Simulation summary

When the intermediate on the aqueous ClO⁻ oxidation pathway for the Si-Ge bond of the SiH(GeH$_3$)$_2$-GeH$_3$ cluster representing SiGe (3 further explicit waters, etchant at 1 mol/L, multistep oxidation; at this point: adduct) is calculated with ωB97M-V/SMD//B3LYP-D4, the Si-Ge Wiberg bond order (bond to the leaving group) is 0.92, the IAO net charge q(Si) of the central atom is 0.40 e, the IAO partial charge of the leaving germanium atom is 0.19 e and the Si-O Wiberg bond order (new bond) is 0.31.